Al3Rh (space group P42/mnm, #136)
functional: LDA
DOS near E_F (about ±0.4 eV): 0.225 states/eV per atom

YGe (space group Pnma, #62), Sb on the Ge site, on 1 of 16 sublattice sites
functional: SOGGA
remark: doubtful: it includes the strain energy of another functional's geometry
ΔE_sub: 0.27 eV

CsCNSe (space group Pnma, #62), (010) surface plane, 15.9 Å thick film
functional: HSE
electron affinity (EA): 1.11 eV

scandium sesquisulfide (space group C2/c, #15), (010) surface plane, 5.4 Å thick film
functional: r²SCAN
calculated energy gap: 2.19 eV
experiment: bulk Sc2S3 (Fddd): band gap 2.8 eV

MoCs2OCl5 (space group I4mm, #107)
functional: r²SCAN
cell volume per atom: 30.3 Å³ per atom

Al4Ta2C5 (space group C2/m), neutral C vacancy (next to 3 Al and 3 Ta), 33-atom cell, from the pure elements
functional: r²SCAN
defect formation energy: 1.44 eV

ZrMoN2 (space group R-3), neutral Mo vacancy (site 2 of 2), 48-atom cell
functional: GGA-PBEsol
remark: doubtful: this method may have relaxed the cell to another structure than the given one
DOS near E_F (about ±0.4 eV): 0.335 states/eV per atom

Fe3Al (space group Fm-3m)
functional: GGA-PBEsol
DOS near E_F (about ±0.4 eV): 1.032 states/eV per atom
spin polarization near the Fermi level: -19.51 %
largest atomic spin magnetic moment: 2.354 μ_B
experiment: ordered moment 2.14 μB (D03, for Fe, the other Fe site, not Fe1)

dimagnesium silicate (space group P-3m1, #164), In on the Si site, on 1 of 6 sublattice sites
functional: r2SCAN+rVV10
calculated width of the largest electronic gap close to E_F: 4.829 eV
calculated E_LUMO − E_HOMO: 0.000 eV
experiment: undoped Mg2SiO4 (forsterite, Pnma): band gap 8.7 eV (300 K, normal-incidence specular reflectance)

NaCl-type gallium(III) nitride, Sc on the Ga site, on 1 of 16 sublattice sites
functional: r2SCAN+D3(BJ)-ATM
ΔE_sub: -3.84 eV

CoLaSi3 (space group I4mm, #107)
functional: r²SCAN
cell volume per atom: 16.7 Å³ per atom

V8Ti5 (space group R-3m, #166)
functional: HSE
DOS near E_F (about ±0.4 eV): 1.247 states/eV per atom

PdTi (space group P4/mmm, #123), (110) surface plane, 15.8 Å thick film
functional: GGA-PBEsol
DOS near E_F (about ±0.2 eV): 1.337 states/eV per atom

Co2Ti5 (space group P-1, #2), Sc on the Ti site (12-fold site), on 1 of 20 sublattice sites
functional: PET-OMAD-S (machine-learned potential)
ΔE_sub: 0.36 eV

K2H2MnOF5 (space group P21/m, #11), S on the O site, on 1 of 4 sublattice sites
functional: GGA-PBEsol
remark: not the ground state
total spin moment m_s of the cell: 16 μ_B
largest atomic spin magnetic moment: 3.329 μ_B

orthorhombic perovskite scandium orthoaluminate, Sr on the Sc site, on 1 of 8 sublattice sites
functional: DSH
remark: doubtful: the k-mesh, or the interpolation on it, may be too coarse
calculated width of the largest electronic gap close to E_F: 6.523 eV
calculated E_LUMO − E_HOMO: 0.990 eV

trirutile zinc tantalate, C on the O site (site 1 of 2), on 1 of 24 sublattice sites
functional: r2SCAN+D3(BJ)
ΔE_sub: 8.49 eV

GaNiCoSc (space group F-43m, #216), neutral antisite Sc on the Co sublattice, vs. pure elements, 32 atoms/cell
functional: PET-OMat-S (machine-learned potential)
defect formation energy: 1.17 eV

GaZn3Cu (space group Cmcm, #63), (010) surface plane, 23.0 Å thick film
functional: HSE
DOS near E_F (about ±0.2 eV): 0.223 states/eV per atom

Ga2MnV3C2 (space group P3m1, #156), Cr on the Mn site, on 1 of 4 sublattice sites
functional: GGA-PBEsol
remark: doubtful
total spin moment m_s of the cell: 4.901 μ_B

ordered Mg0.5Cd0.5S (space group Cm, #8)
functional: r²SCAN
electron effective mass: 0.24 m_0

AlCa3O (space group Pm-3m, #221)
functional: LDA+U
DOS near E_F (about ±0.4 eV): 0.583 states/eV per atom

MgAu6Zn5 (space group C2/m), neutral Zn vacancy (site 1 of 3), 24-atom cell
functional: r²SCAN
remark: doubtful
DOS near E_F (about ±0.4 eV): 0.235 states/eV per atom

Pd3Rh (space group I4/mmm, #139)
functional: HSE12s
DOS near E_F (about ±0.2 eV): 0.630 states/eV per atom
spin polarization near the Fermi level: -76.05 %
largest atomic spin magnetic moment: 1.645 μ_B